We ran optB88-vdW//r2SCAN+rVV10 on tetrakis(tert-butoxo)hafnium adsorbed on a full inhibitor layer of bis(dimethylamino)dimethylsilane (bound by SiMe2(NMe2)2 → SiC4H12N* + C2H6N*; 1.3 per nm²) on bare tungsten(110) (1.48 nm² supercell) (remark: not checked against measurements) and found that its adsorption energy of the intact molecule, negative when bound is -1.17 eV.